DFT results

formula & symmetry & system & theory & remark & result & experimental value \\
\hline
tetragonal Cu5Ag2Mn3 & P4/mmm, #123 & fixed Mn3Ag2Zn5 cell & DFT-PBEsol & - & magnetization M 1.11 μ_B/atom & - \\
tetragonal NdOCl & P4/nmm, #129 & +0.5% [100] uniaxial strain & DFT-PBEsol & - & density of states N(E) averaged over approximately E_F ± 0.2 eV 1.915 states/eV per atom; spin polarization near the Fermi level 100 %; largest single-site spin moment (m_max) 2.857 Bohr magnetons; strain energy E_s 0.151 meV/atom; uniaxial stress σ (positive in tension) 0.589 GPa & - \\
B2 AlRu & - & +2% [111] uniaxial strain, lateral dimensions fixed & DFT-PBEsol & - & density of states N(E) averaged over approximately E_F ± 0.2 eV 0.832 states/eV per atom; mean Fermi velocity ⟨v_F⟩ 5.349 10⁵ m/s & - \\
orthorhombic NiPdCoMn & Pmmm, #47 & -0.5% isotropic strain within the (001) plane & MACE-MPA-0 (machine-learned potential) & - & strain energy E_s 0.416 meV/atom; mean biaxial stress (tension positive) -1.050 GPa & - \\
21R-SiC & - & - & WC & doubtful: it includes the strain energy of another functional's geometry & ΔH_f -0.28 eV/atom & SiC (phase not stated): formation enthalpy -65.3 kJ/mol (298 K, marked uncertain) \\
tetragonal SnHfSrPbO6 & P4/mmm, #123 & - & SevenNet-0 (machine-learned potential) & - & average volume per atom 14.1 Å³ per atom & - \\
GaTe & - & sheet, +1.2% biaxial strain in its plane & DFT (LDA) & without LO-TO splitting & top zone-centre optical mode 292 cm-1 & - \\
monoclinic TiNi6Ir2Si3 & Pm, #6 & - & DFT (r2SCAN) & - & ΔH_f -0.53 eV/atom & - \\
monoclinic MnCdS2 & Cm, #8 & - & DFT-PBEsol & - & ⟨d_NN⟩ (Mn site, 4-fold coordination) 2.392 Å & - \\
tetragonal ZrHf3S8 & P-4m2, #115 & - & TPSS & doubtful: it includes the strain energy of another functional's geometry & ΔH_f -1.36 eV/atom & - \\
orthorhombic RuPdPtCo & Pmmm, #47 & - & PET-OMat-S (machine-learned potential) & without LO-TO splitting & top zone-centre optical mode 217 cm-1 & - \\
In7As3Sb4 & Cm & - & PET-OMAD-S (machine-learned potential) & - & Debye temperature from elastic constants 199.3 K & - \\